DFT results

According to RPBE + Boltzmann transport, CrB-type YSi (remark: the same calculation in r2SCAN missed its lab check) has an electron-phonon resistivity at 373 K along [100] of 96.3 micro-ohm cm, a ρ_b(373 K), phonon-limited of 50.7 micro-ohm cm, an electron-phonon resistivity at 373 K along [001] of 15.8 micro-ohm cm and a directionally averaged electron-phonon resistivity at 373 K of 32.1 micro-ohm cm.